Computed values

When an O atom (bonded to 1 In and 3 Zn; 3.28 Å from the defect) at interstitial H (charge +1; as a hydroxyl; nearest metals In at 2.6 Å, In at 2.6 Å, Ga at 2.8 Å, Zn at 3.4 Å and In at 3.5 Å) in low-density amorphous InGaZnO$_4$ (4.75 g/cm³) is calculated with LAK on r2SCAN geometries (remark: such values missed their lab check; a learned potential made the glass), the quadrupole coupling C_Q of ¹⁷O is 1.76 MHz. We ran HSE06 on r2SCAN geometries on an O atom (neighbours Ga at 1.89 Å (which has 5 O), In at 2.16 Å (5 O), In at 2.22 Å (6 O), In at 2.25 Å (5 O); 3.89 Å from the defect) at an O vacancy (charge +2; the missing O was bonded to 1 In and 2 Ga; nearest metals Ga at 2.1 Å, In at 2.3 Å, Ga at 2.8 Å, In at 3.4 Å and Ga at 3.4 Å) in amorphous In-Ga mixed oxide with a molar In-to-Ga ratio of 3:1 (remark: such values missed their lab check; a learned potential made the glass; includes a lasting rearrangement of the glass) and found that its quadrupole coupling C_Q of ¹⁷O is -2.30 MHz and its field-gradient asymmetry η is 0.55. We ran r2SCAN on an O atom (bonded to 3 In and 1 Ga; 2.35 Å from the defect) at an O vacancy (charge +2; the missing O was bonded to 3 In and 1 Ga; nearest metals In at 2.1 Å, Ga at 2.1 Å, In at 2.4 Å, In at 2.7 Å and Ga at 3.1 Å) in amorphous In-Ga mixed oxide with a molar In-to-Ga ratio of 2:1 (remark: such values missed their lab check; a learned potential made the glass) and found that its quadrupole coupling C_Q of ¹⁷O is -3.25 MHz and its field-gradient asymmetry η is 0.84. We ran LAK on r2SCAN geometries on an O atom (bonded to 3 In and 1 Zn; 3.50 Å from the defect) at interstitial H (charge -1; as H on metal; nearest metals In at 1.8 Å, In at 2.7 Å, In at 2.7 Å, In at 3.1 Å and In at 3.1 Å) in amorphous In-Ga-Zn oxide (In:Ga:Zn = 10:1:1) (remark: such values missed their lab check; a learned potential made the glass; usually not the lowest form at this charge) and found that its quadrupole coupling C_Q of ¹⁷O is -2.00 MHz. When an O atom (bonded to 4 In; 3.42 Å from the defect) at an O vacancy holding one H (charge -1; as H on metal; the missing O was bonded to 3 In; nearest metals In at 1.9 Å, In at 2.0 Å, In at 2.4 Å, In at 2.7 Å and Zn at 4.0 Å) in amorphous In-Zn mixed oxide with a molar In-to-Zn ratio of 5:1 is calculated with HSE06 on r2SCAN geometries (remark: such values missed their lab check; a learned potential made the glass; the structure isn't a minimum in HSE06; it may ionize in a larger cell; metals trap two of the electrons, and in HSE06 such forms are almost never as stable as charge +1), the quadrupole coupling C_Q of ¹⁷O is 1.40 MHz. We ran LAK on r2SCAN geometries on an O atom (bonded to 1 In, 2 Ga and 1 Zn; 3.29 Å from the defect) at interstitial H (charge -1; as H on metal; nearest metals Zn at 1.6 Å, In at 2.0 Å, In at 3.3 Å, Ga at 3.4 Å and In at 3.6 Å) in amorphous mixed oxide of indium, gallium and zinc in the atomic proportions 2:2:1 (remark: such values missed their lab check; a learned potential made the glass; usually not the lowest form at this charge; includes a lasting rearrangement of the glass) and found that its quadrupole coupling C_Q of ¹⁷O is 2.84 MHz. When an O atom (bonded to 4 In at 2.11 to 2.18 Å) in a-In$_2$O$_3$ (defect-free, quenched sample 1) is calculated with HSE06 on r2SCAN geometries (remark: such values missed their lab check; a learned potential made the glass), the quadrupole coupling C_Q of ¹⁷O is 3.35 MHz. When an O atom (bonded to 2 In and 2 Zn; 3.60 Å from the defect) at interstitial H (charge +1; as a hydroxyl; nearest metals Zn at 2.5 Å, Zn at 2.6 Å, In at 2.8 Å, Zn at 2.9 Å and Zn at 3.0 Å) in amorphous mixed oxide of indium, gallium and zinc in the atomic proportions 2:1:2 is calculated with r2SCAN (remark: such values missed their lab check; a learned potential made the glass), the quadrupole coupling C_Q of ¹⁷O is -1.83 MHz and the field-gradient asymmetry η is 0.63. When an O atom (bonded to 2 Ga and 2 Zn; 3.02 Å from the defect) at interstitial H (charge +1; as a hydroxyl; nearest metals Zn at 2.3 Å, Zn at 2.4 Å, Ga at 2.5 Å, Zn at 2.5 Å and Zn at 2.6 Å) in amorphous Ga-Zn mixed oxide with a molar Ga-to-Zn ratio of 1:2 is calculated with LAK on r2SCAN geometries (remark: such values missed their lab check; a learned potential made the glass), the quadrupole coupling C_Q of ¹⁷O is -2.44 MHz. When an O atom (bonded to 1 In and 3 Zn; 3.65 Å from the defect) at interstitial H (charge -1; as a hydroxyl; nearest metals Zn at 2.3 Å, In at 2.6 Å, In at 2.8 Å, Zn at 2.9 Å and In at 2.9 Å) in amorphous mixed oxide of indium, gallium and zinc in the atomic proportions 5:1:6 is calculated with LAK on r2SCAN geometries (remark: such values missed their lab check; a learned potential made the glass; it may ionize in a larger cell; metals trap two of the electrons, and in HSE06 such forms are almost never as stable as charge +1), the quadrupole coupling C_Q of ¹⁷O is -2.54 MHz. We ran HSE06 on r2SCAN geometries on an O atom (bonded to 3 In and 1 Zn; 2.81 Å from the defect) at an O vacancy holding one H (charge +1; as H on metal; the missing O was bonded to 4 In; nearest metals In at 2.1 Å, In at 2.3 Å, In at 2.3 Å, In at 2.5 Å and Ga at 3.5 Å) in amorphous mixed oxide of indium, gallium and zinc in the atomic proportions 3:1:2 (remark: such values missed their lab check; a learned potential made the glass) and found that its quadrupole coupling C_Q of ¹⁷O is 4.04 MHz. We ran r2SCAN on an O atom (bonded to 3 In and 1 Zn; 3.76 Å from the defect) at interstitial H (charge -1; as a hydroxyl; nearest metals Ga at 2.3 Å, Zn at 2.5 Å, Ga at 2.6 Å, In at 2.8 Å and In at 2.8 Å) in amorphous mixed oxide of indium, gallium and zinc in the atomic proportions 3:2:1 (remark: such values missed their lab check; a learned potential made the glass; metals trap two of the electrons, and in HSE06 such forms are almost never as stable as charge +1; includes a lasting rearrangement of the glass) and found that its quadrupole coupling C_Q of ¹⁷O is 3.02 MHz and its field-gradient asymmetry η is 0.31. We ran HSE06 on r2SCAN geometries on an O atom (neighbours Zn at 2.01 Å (which has 4 O), Zn at 2.04 Å (5 O), In at 2.12 Å (5 O), In at 2.15 Å (5 O); 2.12 Å from the defect) at an O vacancy (charge +2; the missing O was bonded to 1 In, 1 Ga and 2 Zn; nearest metals Zn at 1.8 Å, In at 2.1 Å, Zn at 2.5 Å, Ga at 2.7 Å and Zn at 3.1 Å) in amorphous In-Ga-Zn oxide (In:Ga:Zn = 2:1:3) (remark: such values missed their lab check; a learned potential made the glass; includes a lasting rearrangement of the glass) and found that its quadrupole coupling C_Q of ¹⁷O is 3.57 MHz and its field-gradient asymmetry η is 0.63. When an O atom (bonded to 3 Ga at 1.84 to 1.96 Å) (the higher in coupling of 2 such) in amorphous Ga-Zn mixed oxide with a molar Ga-to-Zn ratio of 5:1 (defect-free, quenched sample 2) is calculated with LAK on r2SCAN geometries (remark: such values missed their lab check; a learned potential made the glass), the quadrupole coupling C_Q of ¹⁷O is 4.88 MHz. We ran LAK on r2SCAN geometries on an O atom (bonded to 2 Ga and 1 Zn at 1.84 to 2.05 Å) in amorphous mixed oxide of indium, gallium and zinc in the atomic proportions 1:2:1 (defect-free, quenched sample 4) (remark: such values missed their lab check; a learned potential made the glass) and found that its quadrupole coupling C_Q of ¹⁷O is 4.66 MHz. We ran HSE06 on r2SCAN geometries on an O atom (bonded to 3 Ga at 1.80 to 1.93 Å) in amorphous mixed oxide of indium, gallium and zinc in the atomic proportions 1:4:1 (defect-free, quenched sample 2) (remark: such values missed their lab check; a learned potential made the glass) and found that its quadrupole coupling C_Q of ¹⁷O is 4.23 MHz. We ran r2SCAN with semicore states on an O atom (bonded to 2 Ga and 1 Zn at 1.89 to 1.95 Å) in amorphous Ga-Zn mixed oxide with a molar Ga-to-Zn ratio of 1:1 (defect-free, quenched sample 2) (remark: such values missed their lab check; a learned potential made the glass) and found that its quadrupole coupling C_Q of ¹⁷O is 3.75 MHz. When an O atom (bonded to 2 In and 2 Zn; 2.94 Å from the defect) at interstitial H (charge -1; as a hydroxyl; nearest metals In at 2.4 Å, In at 2.5 Å, Ga at 2.9 Å, Ga at 2.9 Å and In at 3.1 Å) in amorphous In-Ga-Zn oxide (In:Ga:Zn = 4:2:3) is calculated with r2SCAN (remark: such values missed their lab check; a learned potential made the glass; it may ionize in a larger cell; metals trap two of the electrons, and in HSE06 such forms are almost never as stable as charge +1; includes a lasting rearrangement of the glass; the sign means little, as η is near 1), the quadrupole coupling C_Q of ¹⁷O is 1.71 MHz and the field-gradient asymmetry η is 0.90. When an O atom (neighbours Zn at 1.92 Å (which has 4 O), In at 2.02 Å (4 O), In at 2.05 Å (5 O); 2.64 Å from the defect) at an O vacancy holding one H (charge +1; as H on metal; the missing O was bonded to 3 In and 1 Zn; nearest metals Zn at 2.1 Å, In at 2.1 Å, In at 2.6 Å, In at 3.1 Å and In at 3.2 Å) in amorphous In-Zn mixed oxide with a molar In-to-Zn ratio of 1:2 is calculated with HSE06 on r2SCAN geometries (remark: such values missed their lab check; a learned potential made the glass), the quadrupole coupling C_Q of ¹⁷O is 5.46 MHz and the field-gradient asymmetry η is 0.16. We ran r2SCAN on an O atom (bonded to 1 In and 3 Zn; 3.24 Å from the defect) at interstitial H (charge -1; as a hydroxyl; nearest metals Ga at 2.4 Å, Zn at 2.6 Å, In at 3.0 Å, Ga at 3.1 Å and Zn at 3.3 Å) in amorphous mixed oxide of indium, gallium and zinc in the atomic proportions 1:3:2 (remark: such values missed their lab check; a learned potential made the glass; metals trap two of the electrons, and in HSE06 such forms are almost never as stable as charge +1; includes a lasting rearrangement of the glass) and found that its quadrupole coupling C_Q of ¹⁷O is -3.15 MHz and its field-gradient asymmetry η is 0.80. We ran r2SCAN on an O atom (bonded to 2 In and 1 Ga; 3.30 Å from the defect) at an O vacancy (charge 0; the missing O was bonded to 3 In and 1 Zn; nearest metals In at 1.8 Å, In at 2.0 Å, Zn at 2.1 Å, In at 2.6 Å and Ga at 3.3 Å) in amorphous mixed oxide of indium, gallium and zinc in the atomic proportions 2:1:1 (remark: such values missed their lab check; a learned potential made the glass) and found that its quadrupole coupling C_Q of ¹⁷O is 5.33 MHz and its field-gradient asymmetry η is 0.42. We ran r2SCAN on an O atom (bonded to 3 In and 1 Zn; 2.95 Å from the defect) at interstitial H (charge -1; as a hydroxyl; nearest metals Zn at 2.4 Å, Zn at 2.5 Å, Zn at 2.5 Å, Zn at 2.5 Å and Zn at 2.6 Å) in amorphous In-Zn mixed oxide with a molar In-to-Zn ratio of 1:5 (remark: such values missed their lab check; a learned potential made the glass; it may ionize in a larger cell; metals trap two of the electrons, and in HSE06 such forms are almost never as stable as charge +1) and found that its quadrupole coupling C_Q of ¹⁷O is 3.25 MHz and its field-gradient asymmetry η is 0.27. When an O atom (bonded to 2 In and 1 Ga at 1.86 to 2.10 Å) in amorphous mixed oxide of indium, gallium and zinc in the atomic proportions 4:1:1 (defect-free, quenched sample 3) is calculated with HSE06 on r2SCAN geometries (remark: such values missed their lab check; a learned potential made the glass), the quadrupole coupling C_Q of ¹⁷O is 4.80 MHz. When an O atom (bonded to 1 In and 2 Ga; 4.00 Å from the defect) at interstitial H (charge -1; as H on metal; nearest metals Ga at 1.7 Å, In at 2.3 Å, Ga at 2.5 Å, In at 2.8 Å and In at 3.1 Å) in amorphous In-Ga mixed oxide with a molar In-to-Ga ratio of 1:5 is calculated with LAK on r2SCAN geometries (remark: such values missed their lab check; a learned potential made the glass; usually not the lowest form at this charge), the quadrupole coupling C_Q of ¹⁷O is 3.99 MHz.